Calculated properties

Ba2FeSbO6 [Cmmm], element: Fe; r²SCAN; range of ⁵⁷Fe Mössbauer isomer shifts across sites 0.00 mm/s; ΔEQ(⁵⁷Fe) 1.18 mm/s